Simulation summary

## tetragonal GaMn6Ge in I-4m2
DFT-PBEsol results
bulk modulus: 163 GPa

## triclinic Gd16O23 in P1
DFT-r2SCAN results
density: 7.59 g/cm³
cohesive energy: 6.97 eV/atom

## rhombohedral CrHf8B18 in R-3m
DFT-r2SCAN results
volume: 9.7 Å³ per atom

## KCo3Ru4O12 in Im-3
r2SCAN+U results
net magnetic moment: 0.00 μB per atom